Simulation summary

r2SCAN meta-GGA predicts that La₂Ru₂Ir₃B₄ (Fmmm, no. 69) has a La-5d N(EF) per eV per La atom of 0.44, a La-4f N(EF) per eV per La atom of 0.10, a Ru-4d N(EF) per eV per Ru atom of 1.07, an Ir-5d N(EF) per eV per Ir atom of 0.34 and a B-2p N(EF) per eV per B atom of 0.32.